Within r²SCAN + spin-orbit coupling, rhombohedral CdAl₄P₄Se (R3m) is found to have an undoped electrical conductivity over relaxation time along the a axis at 900 K of 0.00016 ×10¹⁸ per Ω m s and a σ_c/τ (undoped, 900 K) of 5.1e-05 ×10¹⁸ per Ω m s. half-Heusler ThRhSb was studied in HSE06 + spin-orbit coupling, where its undoped conductivity σ divided by scattering time τ at 600 K equals 0.00016 ×10¹⁸ per Ω m s and its undoped conductivity σ divided by scattering time τ at 900 K equals 0.014 ×10¹⁸ per Ω m s. orthorhombic MgP₂ (magnesium phosphide) (Cmce) was studied in HSE06 + spin-orbit coupling, where its undoped electrical conductivity over relaxation time along the a axis at 900 K equals 0.0012 ×10¹⁸ per Ω m s, its intrinsic σ/τ along b at 900 K equals 0.0017 ×10¹⁸ per Ω m s and its σ_c/τ (undoped, 900 K) equals 0.00096 ×10¹⁸ per Ω m s. Cu2SnO3 (Imm2) was studied in r²SCAN + spin-orbit coupling (remark: The undoped crystal's own electrons and holes change the coefficient by 10 μV/K or more up to 10²¹ per cm³ at 300 K, up to 10²¹ at 600 K and up to 10²¹ at 900 K, and the second set's often at heavier doping and lower temperature too. Those values, of which some even have their sign reversed, hang on the overlap, and on giving electrons and holes the same relaxation time. r2SCAN can close a real gap. HSE06 gives these bands no gap), where its undoped electrical conductivity over relaxation time along the a axis at 300 K equals 18 ×10¹⁸ per Ω m s, its undoped electrical conductivity over relaxation time along the a axis at 600 K equals 25 ×10¹⁸ per Ω m s, its undoped electrical conductivity over relaxation time along the a axis at 900 K equals 33 ×10¹⁸ per Ω m s, its intrinsic σ/τ along b at 300 K equals 12 ×10¹⁸ per Ω m s, its intrinsic σ/τ along b at 600 K equals 16 ×10¹⁸ per Ω m s and its intrinsic σ/τ along b at 900 K equals 19 ×10¹⁸ per Ω m s. Within r²SCAN + spin-orbit coupling, monoclinic FeGeSe (P2₁/c) (remark: The undoped crystal's own electrons and holes change the coefficient by 10 μV/K or more up to 10²⁰ per cm³ at 600 K and up to 10²⁰ at 900 K, and the second set's often at heavier doping and lower temperature too. Those values, of which some even have their sign reversed, hang on the gap, and on giving electrons and holes the same relaxation time. r2SCAN usually makes a gap too narrow) is found to have an undoped conductivity σ divided by scattering time τ at 300 K of 0.00040 ×10¹⁸ per Ω m s, an undoped conductivity σ divided by scattering time τ at 600 K of 0.13 ×10¹⁸ per Ω m s and an undoped conductivity σ divided by scattering time τ at 900 K of 1.0 ×10¹⁸ per Ω m s. Within HSE06 + spin-orbit coupling, wurtzite indium nitride (P6₃mc) is found to have an undoped conductivity σ divided by scattering time τ at 600 K of 0.0093 ×10¹⁸ per Ω m s and an undoped conductivity σ divided by scattering time τ at 900 K of 0.14 ×10¹⁸ per Ω m s. Within r²SCAN + spin-orbit coupling, orthorhombic Ba₂ZnHfS₅ (barium zinc hafnium sulfide) (Cmc2₁) (remark: The undoped crystal's own electrons and holes change the coefficient by 10 μV/K or more up to 10¹⁸ per cm³ at 900 K, and the second set's often at heavier doping and lower temperature too. Those values hang on the gap, and on giving electrons and holes the same relaxation time. r2SCAN usually makes a gap too narrow. HSE06 gives these bands a gap of 1.90 eV) is found to have an undoped conductivity σ divided by scattering time τ at 900 K of 0.0021 ×10¹⁸ per Ω m s. Within r²SCAN + spin-orbit coupling, monoclinic osmium disilicide (C2/m) (remark: The undoped crystal's own electrons and holes change the coefficient by 10 μV/K or more up to 10²⁰ per cm³ at 300 K, up to 10²⁰ at 600 K and up to 10²¹ at 900 K, and the second set's often at heavier doping and lower temperature too. Those values hang on the overlap, and on giving electrons and holes the same relaxation time. HSE06 gives these bands a gap of 0.24 eV) is found to have an undoped conductivity σ divided by scattering time τ at 300 K of 16 ×10¹⁸ per Ω m s, an undoped conductivity σ divided by scattering time τ at 600 K of 23 ×10¹⁸ per Ω m s and an undoped conductivity σ divided by scattering time τ at 900 K of 30 ×10¹⁸ per Ω m s. orthorhombic titanium trisulfide (Cmcm) was studied in HSE06 + spin-orbit coupling, where its undoped conductivity σ divided by scattering time τ at 600 K equals 0.00031 ×10¹⁸ per Ω m s and its undoped conductivity σ divided by scattering time τ at 900 K equals 0.014 ×10¹⁸ per Ω m s. tetragonal Ag₄TiSe₄ (silver titanium selenide) (I4̄2m) was studied in r²SCAN + spin-orbit coupling (remark: The undoped crystal's own electrons and holes change the coefficient by 10 μV/K or more up to 10¹⁸ per cm³ at 900 K, and the second set's often at heavier doping and lower temperature too. Those values hang on the gap, and on giving electrons and holes the same relaxation time. r2SCAN usually makes a gap too narrow. HSE06 gives these bands a gap of 1.92 eV), where its undoped conductivity σ divided by scattering time τ at 600 K equals 3.4e-05 ×10¹⁸ per Ω m s and its undoped conductivity σ divided by scattering time τ at 900 K equals 0.0038 ×10¹⁸ per Ω m s. Within r²SCAN + spin-orbit coupling, YIrSi3 (I4mm) (remark: The undoped crystal's own electrons and holes change the coefficient by 10 μV/K or more up to 10²¹ per cm³ at 300 K, up to 10²¹ at 600 K and up to 10²¹ at 900 K, and the second set's often at heavier doping and lower temperature too. Those values hang on the overlap, and on giving electrons and holes the same relaxation time. HSE06 gives these bands no gap) is found to have an undoped electrical conductivity over relaxation time along the a axis at 300 K of 330 ×10¹⁸ per Ω m s, an undoped electrical conductivity over relaxation time along the a axis at 600 K of 340 ×10¹⁸ per Ω m s, an undoped electrical conductivity over relaxation time along the a axis at 900 K of 340 ×10¹⁸ per Ω m s, a σ_c/τ (undoped, 300 K) of 340 ×10¹⁸ per Ω m s, a σ_c/τ (undoped, 600 K) of 340 ×10¹⁸ per Ω m s and a σ_c/τ (undoped, 900 K) of 340 ×10¹⁸ per Ω m s. Within HSE06 + spin-orbit coupling, monoclinic Ag₃SnP₇ (silver tin phosphide) (P2₁/m) is found to have an undoped conductivity σ divided by scattering time τ at 600 K of 0.00020 ×10¹⁸ per Ω m s and an undoped conductivity σ divided by scattering time τ at 900 K of 0.013 ×10¹⁸ per Ω m s.